First-principles data

[PET-OMat-S (machine-learned potential)] W4Ge3Si5 (space group Amm2): K0 = 196 GPa
[PBE+D3(BJ)] Na2HgSn (space group F-43m), Au substituting for Hg, 1 in every 8 substituted: electronic density of states near the Fermi level (within about 0.4 eV) = 0.165 states/eV per atom
[revTPSS] Pb5S4Se (space group C2/m): theoretical bandgap energy = 0.42 eV
[rev-vdW-DF2] SnSi5C6 (space group P3m1): theoretical maximum bandgap in the neighbourhood of the Fermi energy = 0.748 eV, theoretical HOMO-LUMO gap = 0.748 eV
[DFT-PBE] Si2CGe (space group P3m1), (11-20) surface, 5.2 Å film: average distance from each atom to its closest neighbor = 1.997 angstrom, slab thickness d between the centres of the outermost atoms = 4.643 angstrom, smallest interatomic separation = 1.795 angstrom
[DFT-PBE] PbClI (space group Pnma), Te substituting for Cl, 1 in 8: theoretical maximum bandgap in the neighbourhood of the Fermi energy = 2.021 eV, theoretical HOMO-LUMO gap = 0.000 eV
[BLYP] SrCd2PSb (space group P3m1): electronic density of states near the Fermi level (within about 0.4 eV) = 0.041 states/eV per atom
[PBE+D3(BJ)] TiSnS2Se2 (space group C2/m), atomically thin sheet, 1 layer thick: electronic density of states near the Fermi level (within about 0.2 eV) = 0.216 states/eV per atom
[PBE+D3(BJ)] In6Te3Se2S (space group Cm): conduction-band effective mass = 0.16 m_e
[DFT-PBEsol] Fe2Co(100) surface (space group Fmmm), d_slab = 5.6 Å: magnetic moment = 2.38 μB/atom
[DFT-r2SCAN] LiSi2N3(110) surface (space group Cmc2_1), d_slab = 4.6 Å: average distance from each atom to its closest neighbor = 1.721 angstrom, slab thickness d between the centres of the outermost atoms = 3.579 angstrom, smallest interatomic separation = 1.639 angstrom
[SevenNet-l3i5+D3(BJ) (machine-learned potential)] PbCaZrTiO6 (space group I-4): frequency of the highest optical mode at Γ in the computed cell = 791.2 cm⁻¹